compound & functional & d_Hf–N of the adsorbed species [Å] & d_N–H of the adsorbed species [Å] \\
\hline
Hf(HF)(NH)F3 adsorbed on Hf/N-terminated HfN(100) & rev-vdW-DF2 & 1.94 & 1.02 \\